DFT results

formula	space group	system	functional	remark	E_f [eV]
Ca2Pt3Zn	R-3m	neutral H interstitial, 24-site supercell, all Δμ = 0 relative to the elemental phases	r2SCAN+SOC	-	0.13
LaRhAl4Si2	P4/mmm	neutral C interstitial, 32-site supercell, all Δμ = 0 relative to the elemental phases	r2SCAN	-	1.99
La5Sn3Br	P6_3/mcm	neutral Br vacancy defect, 36-site supercell, all Δμ = 0 relative to the elemental phases	LDA	doubtful: it includes the strain energy of another functional's geometry	4.13
Ba2Au5Ge3	P-4m2	neutral Ar interstitial, 30-site supercell, all Δμ = 0 relative to the elemental phases	r2SCAN	-	3.67